{"formula": "Mg₂Zr₂Au₂AgZn", "sg": "P4̄m2", "xc": "DFT (PBEsol)", "V/N [Å³/atom]": 18.0}